Relaxed structures from a DFT study of Ru on Si's site at the perfect screw dislocation in Si (Fd-3m)

They can include metastable forms and reference structures, such as a clean host or a free molecule. Learned potentials proposed many of the starting structures, and made any amorphous part.

The defect in the dipole's cell (RuSi575), relaxed in r2SCAN:
576
Lattice="20.3435 -18.8596 1.9249 19.8426 18.8596 -1.9245 0 0 15.3992" pbc="T T T"
Si 28.892 9.815 -0.958
Si 13.284 8.967 -0.687
Si 26.657 9.076 -0.736
Si 13.28 6.611 -0.623
Si 15.504 9.773 -0.55
Si 24.413 13.008 -0.575
Si 17.765 5.877 -0.459
Si 24.446 5.916 -0.526
Si 19.975 9.039 -0.491
Si 22.197 9.841 -0.533
Si 15.503 12.131 -0.518
Si 22.19 12.201 -0.483
Si 19.984 6.682 -0.448
Si 17.722 12.933 -0.443
Si 17.794 3.523 -0.318
Si 17.7 15.289 -0.313
Si 19.911 16.104 -0.291
Si 15.737 0.365 -0.026
Si 39.058 0.385 0.009
Si 19.849 18.456 -0.045
Si 13.572 -0.452 0.05
Si 5.595 0.441 0.081
Si 28.771 0.542 0.237
Si 24.642 -3.507 0.403
Si 13.506 -2.811 0.36
Si 5.486 2.786 0.359
Si 34.526 3.473 0.385
Si 32.307 2.651 0.506
Si 11.321 -3.701 0.643
Si 26.846 -2.679 0.589
Si 7.718 3.509 0.609
Si 11.308 -6.02 0.718
Si 7.711 5.884 0.705
Si 29.141 -6.666 0.846
Si 30.021 6.676 0.842
Si 29.143 -9.031 0.922
Si 30.025 9.033 0.919
Si 9.056 -6.686 1.042
Si 9.925 9.018 0.974
Si 9.926 6.653 1.052
Si 31.356 -5.896 1.188
Si 27.749 3.698 1.234
Si 27.771 6.015 1.163
Si 12.161 9.763 1.194
Si 25.547 9.848 1.238
Si 31.348 -3.52 1.283
Si 14.411 5.846 1.348
Si 25.546 12.213 1.3
Si 6.764 -2.664 1.378
Si 12.205 2.679 1.352
Si 16.634 6.646 1.441
Si 23.329 6.699 1.406
Si 16.626 9.003 1.391
Si 23.322 9.059 1.373
Si 18.847 9.806 1.433
Si 14.379 12.914 1.395
Si 4.545 -3.488 1.5
Si 33.58 -2.8 1.532
Si 25.597 2.718 1.534
Si 14.427 3.488 1.494
Si 21.107 5.901 1.483
Si 18.838 12.161 1.476
Si 21.057 12.966 1.465
Si 10.287 -0.549 1.604
Si 18.92 2.737 1.639
Si 21.133 3.544 1.615
Si 21.028 15.321 1.605
Si 33.465 -0.456 1.81
Si 23.435 -0.338 1.9
Si 2.196 0.416 1.906
Si 12.406 0.355 1.884
Si 18.993 0.387 1.906
Ru 25.604 0.39 1.882
Si 35.692 0.36 1.91
Si 16.786 -0.43 1.956
Si 6.676 -0.339 2.028
Si 19.157 -16.122 2.179
Si 21.368 -15.306 2.201
Si 21.296 -3.524 2.214
Si 16.836 -2.782 2.187
Si 21.347 -12.951 2.333
Si 19.095 -6.693 2.34
Si 14.623 -3.587 2.291
Si 23.519 -2.705 2.265
Si 35.654 2.704 2.262
Si 4.361 3.574 2.285
Si 16.883 -12.217 2.371
Si 23.566 -12.149 2.409
Si 16.878 -9.858 2.423
Si 23.565 -9.791 2.443
Si 19.101 -9.052 2.382
Si 14.634 -5.942 2.42
Si 21.316 -5.883 2.352
Si 14.66 -13.023 2.461
Si 25.788 -6.629 2.52
Si 10.155 -2.773 2.511
Si 31.15 3.48 2.548
Si 12.417 -9.087 2.621
Si 25.785 -8.985 2.582
Si 12.42 -6.739 2.629
Si 28.037 -3.501 2.607
Si 28.024 -5.867 2.713
Si 8.814 2.868 2.656
Si 31.153 5.846 2.691
Si 28.741 0.579 2.752
Si 8.711 0.562 2.932
Si 28.893 9.828 2.898
Si 7.935 -5.868 3.034
Si 11.059 5.851 3.046
Si 32.507 -6.745 3.11
Si 28.902 2.871 3.069
Si 26.663 9.07 3.142
Si 7.947 -3.498 3.154
Si 30.242 -2.767 3.228
Si 11.062 3.484 3.184
Si 13.284 6.636 3.232
Si 26.665 6.711 3.151
Si 13.277 8.999 3.169
Si 24.45 5.908 3.319
Si 15.504 9.781 3.3
Si 22.194 9.834 3.312
Si 15.497 12.138 3.332
Si 24.409 12.998 3.264
Si 34.71 -3.59 3.448
Si 24.465 3.539 3.445
Si 17.759 5.869 3.388
Si 19.98 6.675 3.397
Si 19.972 9.032 3.355
Si 22.188 12.192 3.363
Si 17.716 12.941 3.408
Si 3.394 -2.719 3.482
Si 15.567 2.699 3.476
Si 17.784 3.513 3.526
Si 17.692 15.297 3.54
Si 36.923 -2.785 3.552
Si 22.25 2.763 3.562
Si 19.904 16.107 3.564
Si 3.241 -0.378 3.821
Si 26.754 -0.389 3.76
Si 36.87 -0.431 3.782
Si 15.609 0.357 3.83
Si 22.319 0.412 3.812
Si 32.464 0.357 3.848
Si 39.078 0.384 3.834
Si 19.83 18.457 3.829
Si 13.383 -0.458 3.932
Si 20.118 -0.401 3.851
Si 5.406 0.436 3.899
Si 22.494 -16.094 4.1
Si 18.029 -15.346 4.137
Si 17.957 -3.567 4.127
Si 20.169 -2.751 4.107
Si 30.326 -0.535 4.118
Si 13.492 -2.803 4.209
Si 5.473 2.795 4.21
Si 34.515 3.486 4.248
Si 18.007 -12.989 4.275
Si 24.688 -12.932 4.337
Si 20.227 -12.18 4.267
Si 20.221 -9.822 4.309
Si 15.758 -6.725 4.332
Si 22.44 -6.658 4.302
Si 17.976 -5.922 4.258
Si 24.645 -3.491 4.251
Si 13.539 -12.242 4.432
Si 15.759 -9.082 4.364
Si 22.443 -9.018 4.352
Si 24.662 -5.853 4.403
Si 26.877 -2.701 4.415
Si 32.292 2.682 4.385
Si 26.911 -12.151 4.509
Si 13.54 -9.888 4.499
Si 26.911 -9.796 4.523
Si 11.26 -3.526 4.458
Si 7.658 3.685 4.496
Si 11.267 -5.901 4.554
Si 7.67 6.004 4.572
Si 29.147 -6.688 4.702
Si 30.019 6.65 4.683
Si 29.14 -9.045 4.771
Si 9.93 9.025 4.828
Si 30.02 9.014 4.762
Si 9.051 -6.668 4.901
Si 9.923 6.667 4.899
Si 31.399 -6.019 5.022
Si 27.804 5.879 5.029
Si 31.411 -3.699 5.092
Si 27.809 3.503 5.122
Si 12.159 9.778 5.071
Si 25.532 9.87 5.085
Si 6.773 -2.697 5.198
Si 12.215 2.65 5.229
Si 14.41 5.833 5.195
Si 23.322 6.696 5.248
Si 16.627 9.001 5.239
Si 23.317 9.057 5.22
Si 25.532 12.224 5.153
Si 4.551 -3.504 5.337
Si 14.435 3.471 5.347
Si 21.101 5.904 5.33
Si 16.633 6.641 5.29
Si 18.85 9.805 5.28
Si 18.843 12.163 5.321
Si 14.382 12.915 5.254
Si 21.063 12.97 5.312
Si 33.595 -2.811 5.378
Si 25.578 2.782 5.383
Si 21.039 15.327 5.45
Si 8.691 0.532 5.453
Si 18.91 2.737 5.485
Si 21.122 3.549 5.46
Si 33.643 -0.451 5.679
Si 6.572 -0.372 5.732
Si 18.979 0.385 5.725
Si 25.667 0.441 5.676
Si 16.786 -0.433 5.756
Si 23.449 -0.379 5.762
Si 2.195 0.414 5.805
Si 35.814 0.361 5.761
Si 12.302 0.324 5.877
Si 19.164 -16.125 6.023
Si 21.376 -15.315 6.047
Si 16.828 -2.783 6.027
Si 14.618 -3.593 6.135
Si 21.291 -3.531 6.066
Si 23.507 -2.72 6.119
Si 35.672 2.701 6.103
Si 4.357 3.573 6.141
Si 21.353 -12.959 6.18
Si 16.882 -12.213 6.224
Si 19.099 -9.051 6.234
Si 19.093 -6.695 6.193
Si 21.313 -5.888 6.204
Si 14.66 -13.016 6.321
Si 23.572 -12.156 6.259
Si 16.878 -9.855 6.275
Si 23.565 -9.8 6.292
Si 14.633 -5.948 6.26
Si 12.408 -9.09 6.442
Si 25.792 -9.02 6.426
Si 12.41 -6.732 6.431
Si 25.786 -6.659 6.366
Si 28.018 -3.529 6.441
Si 8.823 2.755 6.363
Si 31.12 3.482 6.431
Si 10.165 -2.883 6.504
Si 28.014 -5.889 6.564
Si 31.135 5.851 6.551
Si 30.343 -0.578 6.653
Si 28.891 9.814 6.741
Si 10.268 -0.577 6.781
Si 7.918 -5.863 6.893
Si 30.261 -2.885 6.936
Si 11.043 5.847 6.89
Si 32.503 -6.727 7.008
Si 7.917 -3.498 7.032
Si 11.031 3.479 7.007
Si 26.654 6.723 6.954
Si 13.284 8.967 7.013
Si 26.657 9.072 6.963
Si 28.912 2.757 7.072
Si 13.28 6.611 7.077
Si 15.504 9.773 7.15
Si 24.412 13.008 7.124
Si 17.765 5.877 7.239
Si 24.439 5.924 7.168
Si 19.985 6.682 7.248
Si 19.975 9.039 7.207
Si 22.198 9.84 7.161
Si 15.503 12.131 7.182
Si 22.19 12.2 7.214
Si 34.707 -3.591 7.303
Si 3.414 -2.721 7.324
Si 15.582 2.707 7.334
Si 24.451 3.57 7.299
Si 17.722 12.934 7.256
Si 36.917 -2.783 7.412
Si 22.239 2.766 7.402
Si 17.793 3.522 7.38
Si 17.699 15.289 7.387
Si 19.911 16.103 7.408
Si 32.383 0.322 7.556
Si 22.282 0.413 7.636
Si 13.573 -0.452 7.747
Si 3.371 -0.377 7.679
Si 20.078 -0.403 7.687
Si 26.659 -0.378 7.718
Si 36.865 -0.433 7.675
Si 15.738 0.365 7.669
Si 39.057 0.386 7.705
Si 19.848 18.456 7.652
Si 5.596 0.441 7.78
Si 22.488 -16.092 7.961
Si 18.04 -15.34 7.981
Si 17.944 -3.564 7.974
Si 20.155 -2.753 7.952
Si 28.776 0.534 7.986
Si 18.013 -12.986 8.122
Si 20.231 -12.18 8.113
Si 17.966 -5.921 8.107
Si 24.643 -3.508 8.103
Si 13.506 -2.811 8.059
Si 5.487 2.786 8.058
Si 34.524 3.47 8.085
Si 24.69 -12.931 8.196
Si 20.223 -9.825 8.157
Si 15.752 -9.082 8.215
Si 22.444 -9.021 8.201
Si 15.747 -6.725 8.183
Si 22.437 -6.664 8.152
Si 24.66 -5.866 8.248
Si 32.304 2.648 8.206
Si 13.524 -12.231 8.285
Si 13.524 -9.866 8.347
Si 11.321 -3.702 8.343
Si 26.863 -2.701 8.255
Si 7.719 3.509 8.309
Si 26.905 -12.131 8.408
Si 26.909 -9.781 8.402
Si 11.308 -6.021 8.417
Si 7.711 5.883 8.406
Si 30.015 6.67 8.542
Si 29.146 -9.042 8.627
Si 29.148 -6.68 8.554
Si 30.022 9.029 8.618
Si 9.056 -6.687 8.742
Si 9.926 9.017 8.68
Si 9.926 6.653 8.755
Si 31.361 -5.903 8.888
Si 27.75 3.685 8.94
Si 27.763 6.005 8.867
Si 12.162 9.761 8.895
Si 25.547 9.849 8.937
Si 31.355 -3.528 8.982
Si 14.411 5.846 9.048
Si 25.546 12.214 8.999
Si 6.763 -2.665 9.078
Si 12.206 2.679 9.052
Si 16.635 6.646 9.14
Si 23.324 6.708 9.102
Si 16.627 9.003 9.091
Si 23.319 9.065 9.072
Si 18.848 9.806 9.132
Si 14.38 12.913 9.096
Si 4.545 -3.488 9.199
Si 33.585 -2.802 9.231
Si 25.565 2.795 9.23
Si 14.427 3.487 9.194
Si 21.105 5.904 9.181
Si 18.838 12.162 9.175
Si 21.058 12.965 9.164
Si 10.288 -0.549 9.303
Si 18.916 2.736 9.339
Si 21.128 3.547 9.314
Si 21.028 15.32 9.305
Si 33.471 -0.457 9.502
Si 25.492 0.438 9.544
Si 23.33 -0.383 9.617
Si 2.195 0.416 9.605
Si 12.408 0.355 9.583
Si 18.984 0.386 9.604
Si 35.697 0.36 9.605
Si 16.779 -0.431 9.655
Si 6.676 -0.339 9.727
Si 19.157 -16.122 9.878
Si 21.368 -15.306 9.901
Si 21.278 -3.54 9.912
Si 16.833 -2.784 9.887
Si 21.347 -12.951 10.032
Si 19.088 -6.701 10.039
Si 14.621 -3.588 9.99
Si 23.488 -2.724 9.96
Si 35.655 2.704 9.96
Si 4.361 3.575 9.985
Si 16.881 -12.221 10.071
Si 23.566 -12.148 10.109
Si 16.875 -9.862 10.122
Si 23.566 -9.79 10.142
Si 19.097 -9.057 10.081
Si 14.632 -5.943 10.119
Si 21.307 -5.894 10.052
Si 14.657 -13.026 10.16
Si 25.79 -6.629 10.22
Si 10.156 -2.773 10.211
Si 12.414 -9.09 10.32
Si 25.785 -8.984 10.282
Si 12.418 -6.742 10.329
Si 28.039 -3.497 10.299
Si 31.154 3.482 10.25
Si 28.026 -5.864 10.411
Si 8.814 2.868 10.356
Si 31.152 5.847 10.391
Si 28.799 0.563 10.506
Si 8.711 0.561 10.631
Si 28.894 9.829 10.598
Si 7.936 -5.867 10.733
Si 11.06 5.85 10.747
Si 32.508 -6.747 10.813
Si 28.906 2.869 10.779
Si 26.663 9.075 10.841
Si 7.948 -3.498 10.853
Si 30.249 -2.773 10.925
Si 11.063 3.483 10.885
Si 13.285 6.636 10.933
Si 26.662 6.718 10.852
Si 13.278 8.999 10.87
Si 24.439 5.934 11.025
Si 15.505 9.781 11.001
Si 22.194 9.835 11.013
Si 15.497 12.138 11.033
Si 24.409 12.998 10.963
Si 17.759 5.87 11.089
Si 19.979 6.677 11.097
Si 19.972 9.033 11.055
Si 22.188 12.193 11.064
Si 17.716 12.941 11.108
Si 34.71 -3.59 11.15
Si 3.394 -2.719 11.182
Si 15.567 2.699 11.177
Si 17.784 3.513 11.228
Si 24.452 3.581 11.153
Si 17.692 15.297 11.241
Si 36.923 -2.785 11.252
Si 22.244 2.768 11.261
Si 19.904 16.107 11.264
Si 26.765 -0.341 11.409
Si 3.24 -0.378 11.52
Si 36.872 -0.431 11.48
Si 15.609 0.357 11.532
Si 22.282 0.417 11.526
Si 32.5 0.358 11.55
Si 39.08 0.384 11.532
Si 19.829 18.457 11.529
Si 13.383 -0.458 11.632
Si 20.096 -0.402 11.557
Si 5.406 0.436 11.598
Si 22.494 -16.094 11.799
Si 18.03 -15.345 11.836
Si 17.953 -3.569 11.828
Si 20.163 -2.754 11.808
Si 30.383 -0.548 11.825
Si 24.635 -3.486 11.948
Si 13.493 -2.803 11.909
Si 5.473 2.795 11.91
Si 34.52 3.489 11.947
Si 18.007 -12.988 11.975
Si 24.688 -12.931 12.036
Si 20.227 -12.18 11.967
Si 20.221 -9.822 12.009
Si 15.756 -6.726 12.032
Si 22.439 -6.657 12.002
Si 17.974 -5.924 11.958
Si 13.539 -12.242 12.131
Si 15.758 -9.083 12.063
Si 22.444 -9.017 12.052
Si 24.661 -5.848 12.1
Si 26.852 -2.66 12.073
Si 32.299 2.682 12.084
Si 26.911 -12.149 12.209
Si 13.54 -9.889 12.199
Si 26.911 -9.794 12.223
Si 11.261 -3.525 12.158
Si 7.658 3.685 12.195
Si 11.268 -5.9 12.254
Si 7.671 6.004 12.271
Si 29.143 -6.675 12.406
Si 30.02 6.653 12.383
Si 29.138 -9.037 12.474
Si 9.929 9.028 12.527
Si 30.021 9.016 12.461
Si 9.052 -6.667 12.6
Si 9.923 6.669 12.598
Si 31.398 -6.019 12.723
Si 27.804 5.888 12.728
Si 31.406 -3.7 12.797
Si 27.81 3.515 12.821
Si 12.158 9.779 12.772
Si 25.532 9.873 12.785
Si 6.773 -2.696 12.898
Si 12.216 2.649 12.929
Si 14.411 5.833 12.896
Si 16.628 9 12.939
Si 23.316 9.063 12.926
Si 25.532 12.227 12.853
Si 4.551 -3.504 13.037
Si 14.435 3.47 13.048
Si 21.1 5.908 13.032
Si 16.633 6.641 12.991
Si 23.319 6.703 12.959
Si 18.85 9.805 12.981
Si 18.843 12.163 13.022
Si 14.381 12.915 12.955
Si 21.064 12.97 13.012
Si 33.593 -2.811 13.08
Si 25.578 2.791 13.076
Si 8.691 0.532 13.153
Si 18.912 2.738 13.187
Si 21.123 3.554 13.164
Si 21.039 15.327 13.15
Si 25.662 0.449 13.34
Si 33.662 -0.452 13.385
Si 6.572 -0.372 13.432
Si 18.976 0.387 13.435
Si 16.785 -0.432 13.461
Si 23.449 -0.373 13.452
Si 2.194 0.414 13.505
Si 35.827 0.362 13.465
Si 12.303 0.324 13.578
Si 19.165 -16.125 13.723
Si 21.377 -15.314 13.746
Si 16.829 -2.783 13.729
Si 14.618 -3.593 13.836
Si 21.291 -3.529 13.767
Si 23.506 -2.713 13.818
Si 35.675 2.702 13.803
Si 4.358 3.574 13.84
Si 21.354 -12.957 13.88
Si 16.884 -12.211 13.924
Si 19.1 -9.049 13.934
Si 19.094 -6.693 13.893
Si 21.314 -5.885 13.904
Si 14.662 -13.014 14.021
Si 23.573 -12.153 13.959
Si 16.879 -9.854 13.975
Si 23.566 -9.796 13.992
Si 14.634 -5.947 13.961
Si 12.409 -9.088 14.142
Si 25.794 -9.013 14.125
Si 12.41 -6.731 14.131
Si 25.787 -6.65 14.063
Si 27.996 -3.471 14.132
Si 8.823 2.755 14.062
Si 31.127 3.486 14.128
Si 10.165 -2.882 14.204
Si 31.139 5.855 14.249
Si 28.004 -5.849 14.259
Si 30.367 -0.573 14.34
Si 10.268 -0.577 14.481
Si 7.919 -5.862 14.592
Si 30.253 -2.875 14.636
Si 11.043 5.847 14.588
Si 32.501 -6.725 14.71
Si 7.917 -3.497 14.732
Si 11.031 3.478 14.706
Si 26.655 6.728 14.654
Si 28.918 2.774 14.767
Si 34.706 -3.591 15.005
Si 3.414 -2.721 15.024
Si 15.583 2.707 15.035
Si 24.468 3.554 15.014
Si 36.917 -2.783 15.113
Si 22.248 2.77 15.102
Si 32.396 0.327 15.259
Si 22.305 0.423 15.335
Si 3.37 -0.377 15.378
Si 20.094 -0.399 15.392
Si 36.868 -0.433 15.381
Si 26.642 -0.342 15.395
Si 22.488 -16.092 15.661
Si 18.042 -15.339 15.681
Si 17.95 -3.561 15.676
Si 20.163 -2.748 15.656
Si 18.014 -12.984 15.822
Si 20.232 -12.179 15.813
Si 17.97 -5.918 15.808
Si 24.69 -12.93 15.896
Si 20.224 -9.823 15.857
Si 15.754 -9.079 15.914
Si 22.444 -9.019 15.901
Si 15.75 -6.722 15.884
Si 22.438 -6.662 15.852
Si 24.66 -5.863 15.947
Si 13.528 -12.227 15.984
Si 13.526 -9.863 16.047
Si 26.905 -12.129 16.107
Si 26.909 -9.778 16.1
